DFT results

We ran r²SCAN+rVV10 on HfCl4 on unpassivated TiN(100) (molecularly adsorbed at 0.86 per nm²) and found that its shortest bond from adsorbate Cl to surface Ti is 2.61 Å, its shortest bond from adsorbate Hf to surface N is 2.02 Å and its largest change in Hf-Cl bond length on adsorption is 0.150 Å.